First-principles data

Within r2SCAN+rVV10, TlSb₅S₈ [Pc] (remark: without LO-TO splitting) is found to have a highest-frequency Γ mode without LO–TO splitting of 346 cm^-1.